Computed values

formula & symmetry & case & theory & remark & result \\
\hline
NaCd$_2$InSe$_4$ & I$\bar{4}$2m, No. 121 & - & DFT (LDA) & - & hole mass (harmonic mean over directions) 0.262 m_e \\
Cs$_2$Li$_2$ThO$_4$ & C2/m, No. 12 & - & DFT-PBEsol & - & calculated band gap 3.50 eV \\
TaTi$_2$C$_2$N & P3m1, No. 156 & - & DFT (LDA) & - & volume 10.0 Å³ per atom \\
Pb$_2$C & I$\bar{4}$m2, No. 119 & - & optB86b-vdW & doubtful & density of states within about 0.2 eV of the Fermi level 0.478 states/eV per atom \\
Sc$_2$AuAl & P4/mmm, No. 123 & - & DFT-HSE06 & - & calculated band gap 0.00 eV \\
RbK₂TaSe₄ & I4̄2m, tetragonal & - & r2SCAN+D3(BJ)-ATM & - & energy of formation -1.27 eV per atom \\
ScRhNi$_2$ & P4/mmm, No. 123 & - & DFT-r2SCAN & - & energy of formation -0.49 eV per atom \\
KIrS$_2$ & R3m, No. 160 & under uniaxial strain of -1.5% in the [0001] direction & PET-OMAD-S+D3(BJ) (machine-learned potential) & without LO-TO splitting & top optical phonon 354 cm⁻¹ \\